Calculated properties

* gaseous Se(NEtMe)(OH), name: (ethylmethylamido)(hydroxo)selenium: r²SCAN-D4//ωB97X-D3(BJ) (remark: not checked against measurements) vertical ionization energy 8.27 eV, adiabatic EA 0.50 eV, VDE of the anion 1.87 eV
* TiO2 crystallized in the anatase phase, (101)-oriented film under -2% biaxial strain, space group C2/m, axes of the ideal anatase cell: PBEsol on r²SCAN+rVV10 geometries (remark: this method missed its lab check) high-frequency dielectric constant along a 6.64, ε∞ along b 7.04, optical-frequency dielectric constant for E ∥ c 6.20
* Σ85 (920)[001] symmetric tilt grain boundary in fcc Rh: PBEsol (remark: not checked against measurements) W_sep 4.18 J/m2
* hcp elemental ruthenium: LAK (remark: not checked against measurements) specific Sharvin conductance, (0001) plane 1.69 ×10¹⁵ S/m², specific Sharvin conductance, (10-10) plane 1.42 ×10¹⁵ S/m², specific Sharvin conductance, (11-20) plane 1.48 ×10¹⁵ S/m², specific Sharvin conductance, (10-11) plane 1.63 ×10¹⁵ S/m², average Sharvin conductance per unit area over all plane orientations 1.63 ×10¹⁵ S/m²
* Ir [Fm-3m], jump of one solute Sn atom into a neighboring Ir vacancy, 2.72 Å jump with fractional vector 0, 0.5, 0.5: PBEsol (remark: not checked against measurements) saddle-point energy relative to the initial state 0.76 eV
* amorphous In-Ga-Zn oxide (In:Ga:Zn = 2:1:2), O atom (bonded to 2 In, 1 Ga and 1 Zn at 1.90 to 2.40 Å), defect-free, quenched sample 3: r²SCAN (remark: such values missed their lab check; a learned potential made the glass) nuclear quadrupole coupling constant C_Q of ¹⁷O 1.10 MHz, quadrupole asymmetry parameter η 0.59
* CH3CHO on Ni/Si-terminated NiSi(111): r²SCAN+rVV10//rev-vdW-DF2 (remark: the same calculation in rev-vdW-DF2 missed its lab check on binding energies) ΔG of adsorption at 200 °C and a pressure of 10 Pa, harmonic adsorbate model -0.89 eV, ΔG of adsorption at 300 °C and a pressure of 10 Pa, harmonic adsorbate model -0.61 eV, ΔG of adsorption at 400 °C and a pressure of 10 Pa, harmonic adsorbate model -0.33 eV
* Gd-doped layered hexagonal AlN (33.3% of cation sites, layers held flat), Al32Gd16N48 SQS supercell, one configuration, coherent with wurtzite (0001) at -1% biaxial strain: r²SCAN (remark: not checked against measurements) energy difference from the wurtzite film, E − E_film(wurtzite) 416.3 meV per formula unit
* amorphous SiO2 slab bearing 4.1 surface Si-CH3 groups per nm², HfCl4 adsorbed, A = 1.45 nm² per cell: transition-state theory on r²SCAN+rVV10 (remark: not checked against measurements; one patch of a glass that a learned potential made; the slab may have a lower form) Arrhenius activation energy of molecular desorption at 250 °C 0.83 eV, log10 of the prefactor of molecular desorption in s⁻¹ at 250 °C 16.8, log10(k_des/s⁻¹) for molecular desorption at 150 °C 6.9, log10(k_des/s⁻¹) for molecular desorption at 250 °C 8.8, log10(k_des/s⁻¹) for molecular desorption at 350 °C 10.1, log10(k_des/s⁻¹) for molecular desorption at 450 °C 11.0
* gas-phase reaction ZrCp2Cl2 + H2O → ZrCp2Cl(OH) + HCl: transition-state theory on ωB97M-V//PBE0-D3(BJ) (remark: not checked against measurements; the saddle lies below the separated products; the barrier from the reactants' complex may be much higher) log10 of the pseudo-first-order rate coefficient (s⁻¹) at 200 °C under 100 Pa of the co-reactant -0.8, log10 of the pseudo-first-order rate coefficient (s⁻¹) at 300 °C under 100 Pa of the co-reactant -0.3, log10 of the pseudo-first-order rate coefficient (s⁻¹) at 400 °C under 100 Pa of the co-reactant 0.0
* Co(0001), with a full layer of H in fcc hollows, band of the up-and-down vibration of H bonded to three Co (mixed with the in-plane vibration of H bonded to three Co; 16 modes per cell), in-plane cell area of 0.8 nm²: r²SCAN+rVV10 (remark: not checked against measurements) IR band intensity per simulation cell (electric field along the surface normal) 6.1 km/mol
* amorphous InGaO_x (In/Ga = 1/2), O atom (bonded to 3 Ga; 3.60 Å from the defect) at an O vacancy holding one H (charge +1; as H on metal; the missing O was bonded to 4 Ga; nearest metals Ga at 1.8 Å, Ga at 2.0 Å, Ga at 2.2 Å, Ga at 2.2 Å and Ga at 3.3 Å): r²SCAN (remark: not checked against measurements; a learned potential made the glass; without the cell's charged background, about 0.2 eV higher per unit of positive charge; with the core hole its sign may differ) O 1s binding energy shift without final-state effects, relative to the O average in the defect-free film 0.62 eV, defect-induced initial-state shift in the O 1s binding energy of the same atom 0.13 eV
* Ru(C2H4)(CO)3⁻ formation from gaseous Ru(C2H4)(CO)4 by electron-induced dipolar dissociation with loss of CO⁺: r²SCAN-D4//ωB97X-D3(BJ) (remark: not checked against measurements) Eth (thermochemical, 0 K) 13.58 eV
* CoSi2 [Fm-3m], free-standing 0.75 nm thick (110) film, 4 atomic layers, with 5 N atoms/nm² adsorbed in an ordered layer on the top face: RPBE on rescaled r²SCAN geometries N(EF) per atom of the conductor 0.563 states/(eV atom)
* acetic acid adsorbed on GaN(0001), with OH on three in four of the top Ga atoms and H2O on the rest, coverage 0.95 per nm², intact: r²SCAN+rVV10 (remark: the slab has an unscreened polarization field; the surface is metastable, as it has a lower form) distortion energy of the surface on adsorption 0.31 eV, adsorbate distortion energy 0.11 eV, interaction energy of the strained adsorbate and surface in the distortion/interaction analysis -1.28 eV, Ec^nl contribution to E_ads -0.24 eV
* NiAl (CsCl-type) Σ9[1-10](221) STGB with Cu on Al sites, 1.35 solute atoms/nm²: LAK + Landauer transport (remark: the same calculation in r2SCAN missed its lab check on pure metals' clean boundaries; a lower structure may exist; may not be converged) solute-induced increase in specific grain boundary resistance -0.010 fΩ m², resistance–area product (RA) 1.17 fΩ m², 1 − T̄ (T̄ = mean electron transmission probability) 55.2 %, Landauer–Büttiker conductance per unit area 0.4737 ×10¹⁵ S/m²
* bare TiN(100), MoF6 adsorbed on a full inhibitor layer of aniline (bound by aniline → C6H6N* + ½ H2; 4.5 per nm²), 1.78 nm² cell: r²SCAN+rVV10 (remark: not checked against measurements; it binds more strongly between the inhibitors; the adsorbed precursor is ionized, so this holds only at about one per cell) adsorption energy for molecular (undissociated) adsorption, negative if favorable -1.12 eV
* aqueous [Fe(C2H5N4)(OH)(H2O)4]³⁺, octahedral, sextet, ligand bound by 1 ring N, protonated at ring N ×2; ligand, in any protonation state: 3-amino-1,2,4-triazole: ωB97M-V/SMD//B3LYP-D4 with 12 explicit outer waters intrinsic atomic orbital charge summed over the explicit outer waters 0.74 e
* amorphous multicomponent oxide with In, Ga and Zn cations in a mole ratio of 2:1:1, In atom (bonded to 6 O; 2.77 Å from the defect) at an O vacancy holding two H (charge +2; as one H on metal and a hydroxyl; the missing O was bonded to 1 In, 1 Ga and 1 Zn; nearest metals Ga at 1.8 Å, Zn at 2.1 Å, In at 2.1 Å, Ga at 3.0 Å and Zn at 3.6 Å): r²SCAN (remark: not checked against measurements; a learned potential made the glass; includes a lasting rearrangement of the glass; without the cell's charged background, about 0.2 eV higher per unit of positive charge; with the core hole its sign may differ) In 1s binding energy shift without final-state effects, relative to the In average in the defect-free film 0.24 eV, defect-induced initial-state shift in the In 1s binding energy of the same atom 0.15 eV
* one Ta atom on free-standing monolayer 1H-TaS2 with one Ta vacancy: rev-vdW-DF2 (remark: not checked against measurements; the atom falls into the opening, which then holds it; a hop in from further out wasn't calculated; leaving the opening costs more) penetration barrier through the sheet from the landing site 0.00 eV
* amorphous InGaZnO4 surface bearing 6.9 OH per square nanometre, etch step HCl(g) → Cl (on 1 Ga) + H (on 1 O) (HCl splitting its H-Cl bond, starting over Zn and O), surface area of 1.16 nm² per cell: rev-vdW-DF2//r²SCAN+rVV10 (remark: not checked against measurements; one patch of a glass that a learned potential made; the surface is metastable, as it has a lower form) energy of the product relative to the separated reactants -0.98 eV
* ZB gallium monoarsenide, Li(Ga), q = -2, n_def = 1 × 10²⁰ cm⁻³, no scattering by free carriers: PBEsol (partly with r²SCAN force constants) + T-matrix and Boltzmann transport (remark: the same calculation in r2SCAN missed its lab check on dopants that give free carriers; the change in the bonds probably reaches beyond the atoms calculated; from a small supercell, whose images affect the defect strongly) average phonon-defect scattering rate at 0.5 THz due to the mass difference only 0.011 ns⁻¹, average phonon-defect scattering rate at 1 THz due to the mass difference only 0.19 ns⁻¹, average phonon-defect scattering rate at 1.5 THz due to the mass difference only 1.3 ns⁻¹, average phonon-defect scattering rate at 2 THz due to the mass difference only 6.9 ns⁻¹, average phonon-defect scattering rate at 3 THz due to the mass difference only 40 ns⁻¹, average phonon-defect scattering rate at 4 THz due to the mass difference only 10 ns⁻¹
* gas-phase reaction Si(OCH3)3(CH2CH2CH3) + Si(NH2)4 → Si(NH2)(OCH3)2(CH2CH2CH3) + Si(NH2)3(OCH3), second reactant: a molecular model of an amino group; surface modeled: silicon nitride: transition-state theory with Eckart tunneling on PW6B95-D3(BJ)//ωB97X-D3(BJ) (remark: not checked against measurements; a lower saddle may exist) log10 of the high-pressure-limit rate constant (cm³ molecule⁻¹ s⁻¹) at 100 °C -27.7, log10 of the high-pressure-limit rate constant (cm³ molecule⁻¹ s⁻¹) at 200 °C -25.6, log10 of the high-pressure-limit rate constant (cm³ molecule⁻¹ s⁻¹) at 300 °C -24.1, log10 of the high-pressure-limit rate constant (cm³ molecule⁻¹ s⁻¹) at 400 °C -23.1
* Cl-passivated Si(001)-(2×1) with rebonded SB step edges, reaction SiH4(g) + Cl* → H* + SiH3Cl(g) (exchange with a surface group; the two bonds swap partners) at a surface Si atom that is rebonded to a step, A = 4.73 nm² per surface cell: transition-state theory on ωB97M-V//r²SCAN+rVV10 with a CCSD(T) cluster correction (remark: not checked against measurements) lg(r/s⁻¹) per free surface site, gas → TS, 1 Torr, 400 °C -8.6, lg(r/s⁻¹) per free surface site, gas → TS, 1 Torr, 600 °C -5.9, lg(r/s⁻¹) per free surface site, gas → TS, 1 Torr, 800 °C -4.1, lg(r/s⁻¹) per free surface site, gas → TS, 1 Torr, 1000 °C -2.8, log10 of the rate constant in s⁻¹ from the adsorbed state at 400 °C -1.5, log10 of the rate constant in s⁻¹ from the adsorbed state at 600 °C 1.6
* the gas-phase reaction SiCl3(NHEt) → SiCl3(NH2) + C2H4: transition-state theory on PBE0-D3(BJ) (remark: not checked against measurements) common logarithm of the unimolecular rate coefficient in the high-pressure limit (s⁻¹), 200 °C -20.3, common logarithm of the unimolecular rate coefficient in the high-pressure limit (s⁻¹), 300 °C -14.4, common logarithm of the unimolecular rate coefficient in the high-pressure limit (s⁻¹), 400 °C -10.2
* gaseous MgMe⁺, singlet, cation of: methylmagnesium: ωB97X-D3(BJ) Hirshfeld charge of the magnesium atom 1.05 e, Hirshfeld partial charge on the methyl (Me) ligand -0.05 e
* aqueous reaction of [B(OH)F2-F]⁻ with OH⁻ that breaks the B–F bond, dissociative route in 1 M etchant with 3 extra explicit solvent waters: r²SCAN-D4/SMD//B3LYP-D4 (remark: this method missed its lab check; continuum solvation is poor at so high a charge) Δ‡G at 25 °C (greatest increase from the reactants or any preceding local minimum) 76.6 kJ/mol, log10 of the pseudo-first-order Eyring rate constant per bond in s⁻¹ at 25 °C and 1 mol/L etchant -0.6
* W cluster of 6 atoms on β-Si3N4(10-10) carrying 4.5 NH2/nm² and 4.5 NH/nm², most stable configuration found, no reaction with the surface: PBEsol (remark: the same calculation in r2SCAN+rVV10 missed its lab check; may include a change of the surface itself; rests on an intact structure that is metastable against reacting with the surface) binding energy per atom relative to isolated adatoms (positive = bound) 4.93 eV, reaction energy for cluster(N) → cluster(N−1) + isolated adatom, all adsorbed 6.25 eV
* niobium trisulphide-HP, relaxed using the r2SCAN functional, b the shortest axis and c the longest: r²SCAN + Boltzmann transport with a constant mean free path (remark: this method missed its lab check; without dispersion, so weakly bound layers or chains may lie too far apart; a component's sign depends on the scattering that is assumed; so anisotropic that a polycrystal's value can lie far from the mean; numerically unsure, as it hardly conducts in one direction) ordinary RH at 295 K (low-field limit, directional average, negative if electron-like) -26.8 ×10⁻¹⁰ m³/C
* 4H-carborundum [P63mc], Co(i): HSE06 (remark: a lower state may be missing; less sure for a partly filled d or f shell; the host's gap may be too narrow; this method missed its lab check) E(+1/-1) - E_VBM 2.03 eV, E_CBM - E(+1/-1) 1.11 eV
* the gas-phase dissociative ionization e⁻ + GeMe2Br2 → GeMe2Br + Br⁺ + 2 e⁻: PBE0-D3(BJ)//ωB97X-D3(BJ) (remark: not checked against measurements) Eth (thermochemical, 0 K) 15.36 eV
* a-Al2O3 slab with 7.2 surface OH per nm², isopropoxodimethylaluminium adsorbed on a full inhibitor layer of bis(dimethylamino)dimethylsilane (bound by SiMe2(NMe2)2 + H* → SiC4H12N* + C2H7N; 1.8 per nm²), A = 1.11 nm² per cell: transition-state theory on r²SCAN+rVV10 (remark: not checked against measurements; one patch of a glass that a learned potential made; the slab has a lower form; with estimated vibrations) Arrhenius activation energy of molecular desorption at 250 °C 1.94 eV, log10 of the prefactor of molecular desorption in s⁻¹ at 250 °C 21.5, log10(k_des/s⁻¹) for molecular desorption at 150 °C -1.7, log10(k_des/s⁻¹) for molecular desorption at 250 °C 2.7, log10(k_des/s⁻¹) for molecular desorption at 350 °C 5.7